Relaxed structures from a DFT study of these cases:
- tricarbonyl(1,3-cyclohexadiene)ruthenium adsorbed on a full inhibitor layer of aniline (bound by aniline → C6H6N* + ½ H2; 5.4 per nm²) on bare Cu(111)
- the reaction Ru(chd)(CO)3 → Ru(CO)3* + chd* (Ru(chd)(CO)3 = tricarbonyl(1,3-cyclohexadiene)ruthenium) at a full inhibitor layer of aniline (bound by aniline → C6H6N* + ½ H2; 5.4 per nm²) on bare Cu(111)
- tricarbonyl(1,3-cyclohexadiene)ruthenium adsorbed on a full inhibitor layer of aniline (bound by aniline → C6H6N* + ½ H2; 5.4 per nm²), less one molecule per cell, on bare Cu(111)
- the reaction Ru(chd)(CO)3 → Ru(chd)(CO)2* + CO* (Ru(chd)(CO)3 = tricarbonyl(1,3-cyclohexadiene)ruthenium) at a full inhibitor layer of aniline (bound by aniline → C6H6N* + ½ H2; 5.4 per nm²), less one molecule per cell, on bare Cu(111)

They can include metastable forms and reference structures, such as a clean host or a free molecule. Learned potentials proposed many of the starting structures, and made any amorphous part.

A slab (C51Cu108H50N7O3Ru), relaxed in r2SCAN+rVV10 with the first 54 atoms held:
220
Lattice="13.0813 0 0 -6.5407 11.3288 0 0 0 32.5" pbc="T T F"
Cu 2.907 0 6
Cu 7.267 0 6
Cu 11.628 0 6
Cu 0.727 1.259 6
Cu 5.087 1.259 6
Cu 9.448 1.259 6
Cu -1.454 2.518 6
Cu 2.907 2.518 6
Cu 7.267 2.518 6
Cu 0.727 3.776 6
Cu 5.087 3.776 6
Cu 9.448 3.776 6
Cu -1.454 5.035 6
Cu 2.907 5.035 6
Cu 7.267 5.035 6
Cu -3.634 6.294 6
Cu 0.727 6.294 6
Cu 5.087 6.294 6
Cu -1.454 7.553 6
Cu 2.907 7.553 6
Cu 7.267 7.553 6
Cu -3.634 8.811 6
Cu 0.727 8.811 6
Cu 5.087 8.811 6
Cu -5.814 10.07 6
Cu -1.453 10.07 6
Cu 2.907 10.07 6
Cu 1.454 0 8.056
Cu 5.814 0 8.056
Cu 10.174 0 8.056
Cu -0.727 1.259 8.056
Cu 3.634 1.259 8.056
Cu 7.994 1.259 8.056
Cu 1.454 2.518 8.056
Cu 5.814 2.518 8.056
Cu 10.174 2.518 8.056
Cu -0.727 3.776 8.056
Cu 3.634 3.776 8.056
Cu 7.994 3.776 8.056
Cu -2.907 5.035 8.056
Cu 1.454 5.035 8.056
Cu 5.814 5.035 8.056
Cu -0.727 6.294 8.056
Cu 3.634 6.294 8.056
Cu 7.994 6.294 8.056
Cu -2.907 7.553 8.056
Cu 1.454 7.553 8.056
Cu 5.814 7.553 8.056
Cu -5.087 8.811 8.056
Cu -0.727 8.811 8.056
Cu 3.634 8.811 8.056
Cu -2.907 10.07 8.056
Cu 1.454 10.07 8.056
Cu 5.814 10.07 8.056
Cu 6.533 1.21 10.097
Cu 10.892 1.232 10.074
Cu 2.175 1.28 10.138
Cu -0.001 2.475 10.111
Cu 4.347 2.501 10.088
Cu 8.712 2.514 10.065
Cu 6.489 3.75 10.098
Cu 2.176 3.779 10.113
Cu 10.905 3.754 10.071
Cu 4.32 5.002 10.138
Cu 8.729 5.029 10.091
Cu 0.005 5.055 10.091
Cu -2.217 6.28 10.107
Cu 2.188 6.317 10.129
Cu 6.552 6.28 10.089
Cu 4.362 7.538 10.083
Cu 0.026 7.553 10.148
Cu -2.187 8.791 10.08
Cu 2.173 8.801 10.094
Cu -0.033 10.048 10.143
Cu 4.387 10.034 10.078
Cu -4.353 10.057 10.113
Cu -6.522 11.319 10.1
Cu -2.224 11.303 10.129
Cu 2.144 11.327 10.069
Cu -4.357 7.553 10.16
Cu 6.536 8.746 10.165
Cu 7.257 4.939 12.045
Cu 2.93 10.16 11.995
Cu 11.625 0.004 12.09
Cu 5.098 1.216 12.065
Cu 9.451 1.268 12.094
Cu 7.285 2.461 12.064
Cu 11.601 2.488 12.119
Cu 0.674 3.738 12.06
Cu 9.465 3.725 12.097
Cu -1.478 4.985 12.084
Cu 5.113 6.238 12.054
Cu -1.436 7.493 12.062
Cu 3.01 7.641 12.147
Cu 7.253 10.012 12.071
Cu 2.817 0.085 12.191
Cu 2.961 2.606 12.171
Cu 2.814 5.134 12.184
Cu 9.457 6.233 12.244
Cu 0.687 6.298 12.242
Cu -3.606 8.809 12.182
Cu 0.79 8.816 12.216
Cu 5.148 8.799 12.242
Cu -1.523 10.031 12.164
Cu 0.71 11.321 12.242
Cu 0.67 1.249 12.276
Cu 5.12 3.736 12.256
Cu 7.286 7.429 12.293
N 3.962 3.317 13.839
N 1.803 5.899 13.846
N 3.943 8.436 13.799
N -2.607 9.481 13.823
N 0.677 10.124 13.825
N 1.821 0.769 13.859
H 7.721 4.14 13.876
N 8.422 6.777 13.888
H 0.279 3.664 14.093
H 3.471 4.169 14.107
H 2.305 6.739 14.126
H -1.582 6.961 14.076
H 3.478 9.306 14.059
H 7.255 9.618 14.066
H -0.233 9.748 14.092
H -3.037 10.356 14.121
H 5.468 1.061 14.191
H 2.267 1.634 14.162
H 5.198 6.039 14.189
H 8.974 0.776 14.344
H -4.315 7.662 14.254
C 7.948 4.563 14.862
C 1.438 0.093 15.029
C 4.35 2.709 15.046
C 0.59 4.126 15.035
C 1.353 5.298 15.027
C 8.302 5.91 14.986
C -1.715 7.512 15.013
C 4.351 7.858 15.012
C -2.252 8.805 15.004
C -5.652 10.138 15.015
C 1.346 10.378 15.036
C 5.116 1.542 15.108
C 4.969 6.608 15.095
C 8.757 0.134 15.198
H 7.567 2.686 15.813
C 7.862 3.718 15.958
H 6.738 8.462 16.138
H 0.396 8.738 16.056
H 3.725 9.558 16.15
H -0.408 2.631 16.19
C 0.184 3.539 16.224
H 3.349 4.186 16.238
H -1.05 5.849 16.171
C -1.41 6.868 16.201
C 4.127 8.558 16.204
C -2.464 9.426 16.246
C 7.127 9.469 16.19
C 1.045 9.598 16.167
C 1.655 0.69 16.28
C 5.479 0.998 16.332
H 2.099 1.676 16.324
C 3.95 3.289 16.26
C 1.679 5.875 16.268
C 5.318 6.074 16.326
C 8.567 6.379 16.282
H 2.256 6.793 16.291
H -2.902 10.416 16.273
H 6.077 0.1 16.358
H 5.811 5.115 16.364
H -4.233 7.415 16.422
C 9.261 0.462 16.451
H 9.913 1.324 16.544
C 8.125 4.202 17.235
C 0.551 4.096 17.445
C 8.478 5.54 17.38
C -1.588 7.511 17.421
C 4.444 8.007 17.434
C -2.121 8.795 17.432
C 1.525 9.949 17.418
C -5.746 10.078 17.424
C 1.327 0.033 17.457
C 5.088 1.591 17.527
C 4.319 2.747 17.479
C 1.293 5.273 17.455
C 5.039 6.755 17.507
C 2.36 11.054 17.573
H 8.032 3.551 18.097
H -1.325 7.01 18.345
H 4.243 8.58 18.334
H 1.25 9.343 18.275
H 7.094 9.547 18.337
H 1.512 0.53 18.404
H 3.991 3.234 18.392
H 0.258 3.625 18.373
H 1.577 5.735 18.395
H 8.685 5.949 18.363
H -2.287 9.316 18.369
H 5.384 1.153 18.473
H 5.309 6.316 18.46
H 2.739 11.324 18.551
H 9.88 2.314 18.695
H -1.94 4.546 18.746
H 11.613 2.1 18.761
C 10.755 2.457 19.338
C -2.17 3.936 19.614
H 9.718 5.56 20.539
C 10.608 1.66 20.642
C 10.11 4.554 20.627
O 0.233 6.917 20.616
H 11.38 0.892 20.715
H 9.646 1.133 20.664
O 1.297 2.349 20.671
C -0.219 5.916 20.947
C 0.478 3.089 20.982
Ru -0.965 4.235 21.471
C 10.688 2.57 21.85
C 9.991 3.822 21.832
H 9.5 4.241 22.701
H 10.743 2.065 22.81
C -0.505 4.5 23.31
O -0.239 4.633 24.417

A slab (C42Cu108H42N7), relaxed in r2SCAN+rVV10 with the first 54 atoms held:
199
Lattice="13.0813 0 0 -6.5407 11.3288 0 0 0 27.5" pbc="T T F"
Cu 2.907 0 6
Cu 7.267 0 6
Cu 11.628 0 6
Cu 0.727 1.259 6
Cu 5.087 1.259 6
Cu 9.448 1.259 6
Cu -1.454 2.518 6
Cu 2.907 2.518 6
Cu 7.267 2.518 6
Cu 0.727 3.776 6
Cu 5.087 3.776 6
Cu 9.448 3.776 6
Cu -1.454 5.035 6
Cu 2.907 5.035 6
Cu 7.267 5.035 6
Cu -3.634 6.294 6
Cu 0.727 6.294 6
Cu 5.087 6.294 6
Cu -1.454 7.553 6
Cu 2.907 7.553 6
Cu 7.267 7.553 6
Cu -3.634 8.811 6
Cu 0.727 8.811 6
Cu 5.087 8.811 6
Cu -5.814 10.07 6
Cu -1.453 10.07 6
Cu 2.907 10.07 6
Cu 1.454 0 8.055
Cu 5.814 0 8.055
Cu 10.174 0 8.055
Cu -0.727 1.259 8.055
Cu 3.634 1.259 8.055
Cu 7.994 1.259 8.055
Cu 1.454 2.518 8.055
Cu 5.814 2.518 8.055
Cu 10.174 2.518 8.055
Cu -0.727 3.776 8.055
Cu 3.634 3.776 8.055
Cu 7.994 3.776 8.055
Cu -2.907 5.035 8.055
Cu 1.454 5.035 8.055
Cu 5.814 5.035 8.055
Cu -0.727 6.294 8.055
Cu 3.634 6.294 8.055
Cu 7.994 6.294 8.055
Cu -2.907 7.553 8.055
Cu 1.454 7.553 8.055
Cu 5.814 7.553 8.055
Cu -5.087 8.811 8.055
Cu -0.727 8.811 8.055
Cu 3.634 8.811 8.055
Cu -2.907 10.07 8.055
Cu 1.454 10.07 8.055
Cu 5.814 10.07 8.055
Cu 6.534 1.208 10.096
Cu 10.893 1.232 10.073
Cu 2.175 1.279 10.136
Cu -0.001 2.476 10.111
Cu 4.347 2.5 10.087
Cu 8.713 2.515 10.065
Cu 6.489 3.747 10.094
Cu 2.176 3.778 10.113
Cu 10.905 3.755 10.072
Cu 4.321 5.002 10.138
Cu 8.73 5.03 10.091
Cu 0.005 5.056 10.093
Cu -2.216 6.281 10.108
Cu 2.188 6.316 10.131
Cu 6.551 6.281 10.088
Cu 4.361 7.538 10.084
Cu -2.185 8.79 10.08
Cu 2.174 8.801 10.095
Cu -0.031 10.047 10.144
Cu 4.387 10.034 10.078
Cu -4.354 10.057 10.113
Cu -6.522 11.319 10.098
Cu -2.224 11.302 10.128
Cu 2.146 11.327 10.069
Cu -4.358 7.554 10.161
Cu 0.029 7.552 10.151
Cu 6.534 8.746 10.165
Cu 7.256 4.94 12.035
Cu 2.933 10.158 11.997
Cu 11.625 0.003 12.089
Cu 5.101 1.214 12.062
Cu 9.452 1.269 12.092
Cu 7.286 2.46 12.061
Cu 11.601 2.49 12.119
Cu 0.672 3.739 12.062
Cu 9.465 3.729 12.101
Cu -1.479 4.988 12.086
Cu 5.111 6.237 12.055
Cu -1.431 7.492 12.063
Cu 7.249 10.012 12.069
Cu 2.816 0.085 12.188
Cu 2.959 2.6 12.17
Cu 2.814 5.126 12.185
Cu 9.456 6.243 12.246
Cu 3.007 7.634 12.151
Cu -3.603 8.812 12.181
Cu 0.794 8.816 12.219
Cu 5.142 8.799 12.246
Cu -1.516 10.03 12.161
Cu 0.714 11.321 12.242
Cu 0.669 1.248 12.273
Cu 5.116 3.734 12.252
Cu 0.693 6.296 12.252
Cu 7.284 7.431 12.294
N 3.958 3.312 13.837
H 7.592 4.183 13.836
N 3.94 8.416 13.805
N -2.598 9.497 13.815
N 0.698 10.131 13.83
N 1.819 0.769 13.856
N 1.811 5.873 13.86
N 8.406 6.788 13.891
H 7.297 9.6 14.045
H 0.283 3.64 14.109
H 3.466 4.165 14.105
H 2.32 6.709 14.138
H -1.559 6.984 14.062
H 3.467 9.281 14.068
H -0.21 9.754 14.101
H -3.028 10.371 14.114
H 5.452 1.05 14.182
H 2.255 1.637 14.163
H 5.205 6.023 14.192
H 9.004 0.779 14.338
H -4.321 7.664 14.271
C 7.916 4.559 14.815
C 1.441 0.083 15.02
C 4.349 2.705 15.042
C 1.35 5.279 15.041
C 8.306 5.893 14.967
C -1.695 7.533 15.001
C 4.363 7.843 15.016
C -2.239 8.822 14.995
C -5.626 10.118 14.998
C 1.37 10.388 15.039
C 5.111 1.536 15.101
C 0.577 4.113 15.051
C 4.987 6.596 15.099
C 8.783 0.143 15.196
H 7.571 2.647 15.705
C 7.889 3.668 15.875
H 6.795 8.42 16.107
H 0.417 8.756 16.069
H -0.471 2.651 16.202
C 0.135 3.549 16.238
H 3.362 4.189 16.24
H -1.03 5.868 16.153
C -1.389 6.886 16.186
C 4.149 8.547 16.208
C -2.455 9.438 16.238
C 7.164 9.434 16.166
H 3.739 9.544 16.156
C 1.068 9.616 16.175
H 6.084 0.097 16.345
C 1.641 0.678 16.276
C 5.486 0.995 16.323
H 2.066 1.672 16.327
C 3.961 3.289 16.258
C 1.671 5.857 16.283
C 5.358 6.07 16.328
C 8.634 6.308 16.267
H 2.266 6.764 16.308
H -2.898 10.426 16.267
C 9.284 0.482 16.447
H 5.857 5.114 16.364
H -4.156 7.338 16.435
H 9.93 1.348 16.539
C 8.243 4.091 17.152
C 8.607 5.422 17.333
C 1.324 0.004 17.446
C -1.574 7.523 17.409
C 4.486 8.004 17.436
C -2.113 8.804 17.422
C -5.723 10.039 17.404
C 1.547 9.976 17.424
C 5.111 1.594 17.519
C 4.341 2.75 17.475
C 0.473 4.122 17.461
C 1.246 5.279 17.468
C 5.093 6.756 17.508
C 2.38 11.082 17.575
H 8.219 3.397 17.983
H 8.881 5.784 18.318
H -1.326 7.01 18.33
H 4.296 8.581 18.335
H 1.268 9.378 18.284
H 7.125 9.499 18.313
H 1.495 0.497 18.397
H 4.03 3.245 18.388
H 0.131 3.676 18.388
H 1.518 5.749 18.407
H -2.288 9.32 18.36
H 5.42 1.161 18.463
H 5.383 6.328 18.46
H 9.291 0.037 18.553

A slab (C51Cu108H50N7O3Ru), relaxed in r2SCAN+rVV10 with the first 54 atoms held:
220
Lattice="13.0813 0 0 -6.5407 11.3288 0 0 0 32.5" pbc="T T F"
Cu 2.907 0 6
Cu 7.267 0 6
Cu 11.628 0 6
Cu 0.727 1.259 6
Cu 5.087 1.259 6
Cu 9.448 1.259 6
Cu -1.454 2.518 6
Cu 2.907 2.518 6
Cu 7.267 2.518 6
Cu 0.727 3.776 6
Cu 5.087 3.776 6
Cu 9.448 3.776 6
Cu -1.454 5.035 6
Cu 2.907 5.035 6
Cu 7.267 5.035 6
Cu -3.634 6.294 6
Cu 0.727 6.294 6
Cu 5.087 6.294 6
Cu -1.454 7.553 6
Cu 2.907 7.553 6
Cu 7.267 7.553 6
Cu -3.634 8.811 6
Cu 0.727 8.811 6
Cu 5.087 8.811 6
Cu -5.814 10.07 6
Cu -1.453 10.07 6
Cu 2.907 10.07 6
Cu 1.454 0 8.056
Cu 5.814 0 8.056
Cu 10.174 0 8.056
Cu -0.727 1.259 8.056
Cu 3.634 1.259 8.056
Cu 7.994 1.259 8.056
Cu 1.454 2.518 8.056
Cu 5.814 2.518 8.056
Cu 10.174 2.518 8.056
Cu -0.727 3.776 8.056
Cu 3.634 3.776 8.056
Cu 7.994 3.776 8.056
Cu -2.907 5.035 8.056
Cu 1.454 5.035 8.056
Cu 5.814 5.035 8.056
Cu -0.727 6.294 8.056
Cu 3.634 6.294 8.056
Cu 7.994 6.294 8.056
Cu -2.907 7.553 8.056
Cu 1.454 7.553 8.056
Cu 5.814 7.553 8.056
Cu -5.087 8.811 8.056
Cu -0.727 8.811 8.056
Cu 3.634 8.811 8.056
Cu -2.907 10.07 8.056
Cu 1.454 10.07 8.056
Cu 5.814 10.07 8.056
Cu 6.559 1.206 10.112
Cu 10.888 1.241 10.06
Cu 2.187 1.28 10.129
Cu 0.01 2.481 10.105
Cu 4.369 2.495 10.092
Cu 8.725 2.495 10.066
Cu 6.526 3.744 10.1
Cu 2.172 3.752 10.068
Cu 10.905 3.762 10.069
Cu 4.372 5.005 10.072
Cu 8.728 5.033 10.1
Cu 0.004 5.06 10.121
Cu -2.233 6.278 10.122
Cu 2.161 6.315 10.071
Cu 6.556 6.287 10.089
Cu -0.015 7.537 10.074
Cu 4.339 7.553 10.145
Cu -2.186 8.802 10.091
Cu 2.192 8.8 10.113
Cu 4.347 10.049 10.1
Cu -4.353 10.06 10.109
Cu -0.047 10.078 10.127
Cu -6.511 11.323 10.08
Cu -2.218 11.308 10.142
Cu -4.364 7.557 10.156
Cu 6.517 8.762 10.156
Cu 2.15 11.267 10.188
Cu 11.677 0.035 12.013
Cu 2.864 5.067 11.971
Cu 0.683 8.808 12.005
Cu 5.139 1.21 12.086
Cu 9.464 1.22 12.085
Cu 7.319 2.445 12.088
Cu -1.442 2.517 12.077
Cu 9.464 3.737 12.08
Cu 0.705 3.79 12.09
Cu -1.472 5.006 12.122
Cu 7.275 4.957 12.064
Cu 5.101 6.254 12.06
Cu -1.466 7.489 12.067
Cu 7.265 10.043 12.068
Cu 2.845 0.112 12.182
Cu 2.991 2.638 12.165
Cu 5.183 3.73 12.199
Cu 2.934 7.463 12.219
Cu -3.606 8.821 12.155
Cu -1.5 10.036 12.229
Cu 0.712 1.302 12.266
Cu 9.42 6.247 12.308
Cu 0.687 6.298 12.257
Cu 7.242 7.491 12.259
Cu 5.102 8.826 12.251
Cu 2.916 9.998 12.26
Cu 0.732 11.277 12.422
N 1.887 0.897 13.847
N 4 3.5 13.779
N 1.636 7.218 13.774
N -2.676 9.459 13.827
H 10.68 1.441 13.855
H 3.638 4.44 13.943
N 8.294 6.979 13.879
H 1.52 8.223 13.937
N 4.25 9.61 13.877
H 9.438 3.354 13.991
H 2.383 1.749 14.104
H 6.964 4.604 14.098
H -3.135 10.337 14.064
N 0.428 10.453 14.148
H 4.327 10.61 14.058
H -4.321 7.833 14.177
H -0.134 9.604 14.178
H 7.203 9.833 14.175
H -1.429 7.053 14.352
H 5.083 7.103 14.398
H 4.846 0.995 14.523
H 1.51 4.602 14.488
H 7.768 1.484 14.923
C 10.456 1.671 14.935
C 9.707 2.984 15.02
C 7.312 5.046 15.039
C 7.966 6.277 15.045
C 1.521 0.288 15.052
C 4.31 3.021 15.064
C 1.692 6.664 15.062
C -2.354 8.878 15.067
C 4.358 8.992 15.136
C -5.629 10.361 15.101
C -1.72 7.639 15.227
H 9.826 0.853 15.272
C 4.698 1.708 15.336
H -0.64 5.012 15.305
C 1.598 5.301 15.32
C 4.821 7.68 15.286
H 0.563 2.804 15.351
C -0.512 2.856 15.417
C -1.19 4.095 15.423
H 8.751 2.878 15.505
C 0.652 10.85 15.453
C 11.769 1.711 15.646
C 10.497 4.03 15.708
C 7.667 0.796 15.755
H 12.266 0.765 15.822
H 3.977 4.941 15.932
H 9.991 4.969 15.896
H 1.955 8.575 15.959
C 4.198 3.907 16.142
H -3.178 10.542 16.128
H 6.666 3.356 16.164
C 7.129 4.33 16.211
C 1.814 7.526 16.153
C -2.703 9.58 16.229
H 3.669 10.716 16.24
C 1.806 0.92 16.275
H 2.305 1.88 16.271
C 8.343 6.799 16.294
H -4.252 7.761 16.334
H 6.712 8.784 16.319
H -0.068 9.041 16.346
C 4.071 9.714 16.31
C 7.162 9.762 16.311
C 5.04 7.145 16.547
C -1.451 7.157 16.504
C 0.359 10.008 16.54
C 1.598 4.844 16.632
H -0.917 6.228 16.634
H 5.462 6.156 16.635
C 4.874 1.304 16.652
H 1.571 3.784 16.816
H 5.165 0.287 16.855
C 7.926 1.178 17.061
H 8.303 2.172 17.271
Ru -1.467 3.115 17.41
C 7.538 4.842 17.437
C 1.521 0.307 17.486
C 4.359 3.495 17.451
C 8.126 6.101 17.468
C 1.779 7.073 17.454
C -2.451 9.085 17.494
C -5.62 10.388 17.514
C -1.815 7.863 17.643
C 4.279 9.17 17.566
C 4.687 2.174 17.718
C 1.667 5.713 17.709
C 4.782 7.882 17.695
C 0.603 10.391 17.844
C 7.675 0.315 18.12
H 4.242 4.217 18.251
H 7.38 4.272 18.346
H 1.86 7.787 18.264
H 1.8 0.804 18.405
C 10.751 1.757 18.42
H 8.444 6.54 18.406
H -2.739 9.675 18.357
H 4.052 9.769 18.44
C 0.08 2.906 18.505
H 7.235 9.895 18.452
C -2.021 4.497 18.585
H -1.585 7.469 18.624
H 0.351 9.709 18.649
H 4.825 1.823 18.733
H 1.659 5.333 18.723
H 4.974 7.454 18.672
H 7.871 0.623 19.139
O 10.434 0.904 19.118
O 0.947 2.906 19.257
O -2.394 5.258 19.358
